According to DFT (r2SCAN), the (110) surface of Cs4AgI3 in Im-3m has a surface energy per unit area of 0.14 J/m².

According to DFT (r2SCAN), the (141) surface of Mn3B4 in Immm has a surface energy per unit area of 2.42 J/m².

According to DFT (r2SCAN), the (211) surface plane of orthorhombic WCoBe in Imma has a surface energy per unit area of 3.22 J/m².

At the r²SCAN+rVV10 level, the (110) surface plane of orthorhombic MgAgBi in Pnma shows a surface energy per unit area of 0.61 J/m².

At the DFT (r2SCAN) level, the (31$\bar{2}$) surface plane of monoclinic copper(I) vanadate (Cu$_{3}$VO$_{4}$) in C2/c shows a surface energy per unit area of 0.47 J/m².

At the r²SCAN+rVV10 level, the (100) surface plane of tetragonal KMn$_{2}$AsTe in I4mm shows a surface energy per unit area of 0.85 J/m².

At the DFT (r2SCAN) level, the (210) surface plane of cubic Fr$_{2}$Te in Fm$\bar{3}$m shows a surface energy per unit area of 0.22 J/m².

At the DFT (r2SCAN) level, the (11$\bar{2}$0) surface plane of rhombohedral La$_{2}$MgSiO$_{6}$ in R$\bar{3}$ shows a surface energy per unit area of 1.29 J/m².

According to r²SCAN+rVV10, the (100) surface plane of triclinic CdBr$_{3}$Cl$_{2}$ in P$\bar{1}$ has a surface energy per unit area of 0.24 J/m².

According to DFT (r2SCAN), the (0001) surface plane of rhombohedral ScVO$_{3}$ in R$\bar{3}$ has a surface energy per unit area of 1.66 J/m².

At the DFT (r2SCAN) level, the (100) surface of TaTcO4 in I41md shows a surface energy per unit area of 1.31 J/m².

According to r²SCAN+rVV10, the (10$\bar{1}$1) surface plane of rhombohedral CaIn$_{2}$Sb$_{2}$ in R$\bar{3}$m has a surface energy per unit area of 0.69 J/m².

At the DFT (r2SCAN) level, the (001) surface plane of orthorhombic Sc$_{3}$RhC$_{4}$ in Immm shows a surface energy per unit area of 1.96 J/m².

According to DFT (r2SCAN), the (100) surface of Ca3Hf2O7 in Cmc21 has a surface energy per unit area of 0.99 J/m².

At the r²SCAN+rVV10 level, the (101) surface plane of tetragonal HgZnSn$_{2}$Sb$_{4}$ in I$\bar{4}$ shows a surface energy per unit area of 0.57 J/m².

At the DFT (r2SCAN) level, the (001) surface plane of orthorhombic Cs$_{2}$AuBi in Cmcm shows a surface energy per unit area of 0.12 J/m².